Calculated properties

β-SiC, +1% biaxial strain parallel to (001) / PBE / lowest optical phonon at the zone centre (negative if imaginary): 763.9 cm⁻¹
Ag1 La1 O2 (space group R-3m) / PBEsol / lowest optical phonon at the zone centre (negative if imaginary): 86.86 cm⁻¹
cubic BaF2, (110) in-plane biaxial strain of -3%, no out-of-plane cell relaxation / MACE-MPA-0 (machine-learned potential) / lowest optical phonon at the zone centre (negative if imaginary): 184.2 cm⁻¹
Na1 O6 Sc1 Zr2 (space group Pmm2) / SevenNet-l3i5 (machine-learned potential) / lowest optical phonon at the zone centre (negative if imaginary): -84.75 cm⁻¹